Crystal, Symmetry, Functional, Enthalpy of formation [eV per atom]
tetragonal KLiMgS2, "I-4m2, no. 119", DFT (PBEsol), -1.36